DFT results

CsCr5S8 (space group C2/m) by DFT (PBE) -> formation energy -0.83 eV/atom
KC2O3F3 (space group Cm) by PBE0 -> formation energy -1.81 eV/atom
Ti2VWC4 (space group I4/mmm) by r2SCAN meta-GGA -> formation energy -0.64 eV/atom
La2Os2Br (space group R-3m) by DFT (PBE) -> formation energy -0.69 eV/atom
Ta3MoB4 (space group Pmm2) by r2SCAN meta-GGA -> formation energy -0.80 eV/atom
K2CoO2 (space group P212121) by r2SCAN meta-GGA -> formation energy -1.32 eV/atom
Cr2OF3 (space group C2/c) by r2SCAN+U -> formation energy -2.58 eV/atom
CdFe2O4 (space group R3m) by r2SCAN+U -> formation energy -1.52 eV/atom [lab value: CdFe2O4 (Fd-3m): formation enthalpy = -1.5769 eV/atom (298 K)]
MgTi2SnO6 (space group P-3) by r2SCAN+rVV10 -> formation energy -2.93 eV/atom
FeCrO4Br (space group Imm2) by r2SCAN+U+rVV10 -> formation energy -1.35 eV/atom
BaGe2Te2 (space group P-3m1) by r2SCAN+rVV10 -> formation energy -0.58 eV/atom
cubic spinel ZnV2O4 by r2SCAN meta-GGA -> formation energy -2.39 eV/atom
γ-NaAlO2 by DFT (PBEsol) -> formation energy -2.59 eV/atom [lab value: NaAlO2 (Pna21): formation enthalpy = -1133 kJ/mol (298 K)]
BeBrF (space group Pnma) by r2SCAN+rVV10 -> formation energy -2.32 eV/atom
Cs2TlInF6 (space group Fm-3m) by HSE06 hybrid DFT -> formation energy -2.62 eV/atom
LiSnF3 (space group R3m) by HSE06+D3 -> formation energy -2.61 eV/atom
Ag2BaS2 (space group I4/mmm) by r2SCAN+rVV10 -> formation energy -1.05 eV/atom
sulvanite-type Cu3TaTe4 by r2SCAN meta-GGA -> formation energy -0.33 eV/atom
Li3Fe5O8 (space group P1) by r2SCAN+U -> formation energy -1.78 eV/atom
HfCu (space group Pm-3m) by DFT (PBE) -> formation energy -0.10 eV/atom
chalcopyrite CuGaS2 by r2SCAN meta-GGA -> formation energy -0.71 eV/atom
Hg2PdI6 (space group P-1) by vdW-DF3-opt2 -> formation energy -0.20 eV/atom
rock-salt BaO (space group Fm-3m) by r2SCAN+rVV10 -> formation energy -2.83 eV/atom [lab value: formation enthalpy = -554 kJ/mol, or -2.87 eV/atom (298 K)]
TlNbO3 (space group P4mm) by r2SCANh -> formation energy -2.29 eV/atom